Calculated properties

- Pd4NiCuGa2 (P4/mmm): DFT (r2SCAN) formation energy -0.44 eV per atom
- TiPd3Au2 (Cmmm): DFT (LDA) density of states within about 0.2 eV of the Fermi level 0.488 states/eV per atom